Simulation summary

| Crystal | Space group | Functional | Remark | Formation energy [eV per atom] |
|---|---|---|---|---|
| tetragonal ScCuAg2 | P4mm | vdW-DF2 | - | -0.18 |
| orthorhombic W3VSe4Te4 | Pmm2 | GGA-PBEsol | doubtful: it includes the strain energy of another functional's geometry | -0.37 |
| tetragonal YIr2B2C | I4/mmm | GGA-PBEsol | - | -0.58 |
| orthorhombic SrCaAg2Au2Si4 | C222 | MACE-MPA-0 (machine-learned potential) | - | -0.40 |
| IrCu7 | Fm-3m | PET-OMat-S (machine-learned potential) | - | 0.03 |
| tetragonal SrAgO2 | P4/mmm | GGA-PBEsol | - | -1.55 |
| rhombohedral PbAl4Sb4S | R3m | PET-OMat-S (machine-learned potential) | - | -0.19 |
| hexagonal LuCuGe | P63mc | PET-MAD-S 1.6 (machine-learned potential) | - | -0.70 |
| tetragonal CuZn2AlS4 | I-42m | r²SCAN+D3(BJ)-ATM | - | -1.03 |
| In3GaTeSeS2 | Pm | PET-MAD-S 1.6 (machine-learned potential) | - | -0.57 |
| cubic perovskite potassium zinc trifluoride | - | LDA | - | -2.92 |
| CuAu-ordered InGaP2 | P-4m2 | MACE-MPA-0 (machine-learned potential) | - | -0.31 |
| tetragonal BaPdInAl2 | I4mm | HSE06 | - | -0.57 |
| YRuZnSi2 | I-4m2 | HSE06 | doubtful: it includes the strain energy of another functional's geometry | -0.68 |
| tetragonal Cd4SnSe5 | I4/mmm | r²SCAN | - | -0.60 |
| Sn4S6TeSe | Cm | optPBE-vdW | - | -0.41 |
| rhombohedral Ta3Mo3Pt2 | R32 | GGA-PBEsol | - | -0.32 |
| tetragonal K2CdSiSe4 | I-4 | r²SCAN-L | - | -0.95 |
| trigonal BaHfP2O8 | P-3m1 | HSE06 | - | -3.00 |
| tetragonal BaZnAsF | P4/nmm | LDA | - | -1.98 |
| tetragonal BaPd2Ag4 | I4/mmm | AM05 | doubtful: it includes the strain energy of another functional's geometry | -0.15 |
| tetragonal Cu4ZrTe4 | I-42m | BLYP | doubtful: it includes the strain energy of another functional's geometry | -0.36 |
| hexagonal TiNi2Si | P63/mmc | GGA-PBEsol | - | -0.75 |
| trigonal LuGa3Al2P6 | P3m1 | rSCAN | - | -0.66 |